We ran HSE06 on Sr2Ca2Sn3PbTe8 in No. 12 and found that its mixing enthalpy with respect to P2/m SrCaSn2Te4 and P2/m SrCaPb2Te4 is -0.958 meV atom⁻¹.

When SrCaSnPbTe4 in No. 10 is calculated with HSE06, the mixing enthalpy with respect to P2/m SrCaSn2Te4 and P2/m SrCaPb2Te4 is -2.325 meV atom⁻¹.